DFT results

Q: What does r2SCAN give for Pb<sub>2</sub>(SO<sub>4</sub>)F<sub>2</sub> in C2/c?
A: The volumetric mass density is 6.98 g cm⁻³, the decomposition energy ΔE<sub>d</sub> (compound minus competing phases) is -5 meV per atom and the atomisation energy per atom is 4.33 eV/atom.
Experiment gives it a density of 6.96 g/cm³ (grandreefite, single crystal, calculated from X-ray cell).

Task: estimate the r2SCAN result for intermetallic Lu<sub>3</sub>Mg<sub>2</sub>ZnGa<sub>3</sub> in Amm2.
Answer: volumetric mass density 7.74 g cm⁻³, decomposition energy ΔE<sub>d</sub> (compound minus competing phases) 4 meV per atom, atomisation energy per atom 3.48 eV/atom and DOS(E<sub>F</sub>) 0.12 per eV per atom